Simulation summary

compound, symmetry, case, method, remark, result
Hg5S4Te, I-4m2, -, PET-MAD-S 1.6 (machine-learned potential), without LO-TO splitting, maximum zone-center phonon frequency (no LO-TO splitting) 248 cm⁻¹
SnSi3O8, P2/m, -0.75% uniaxial deformation along [001], r2SCAN meta-GGA, -, direction-averaged hole mass m_h (harmonic mean) 1.320 mₑ; strain energy E_s 0.468 meV/atom; applied uniaxial stress (σ > 0 for tension) -2.139 GPa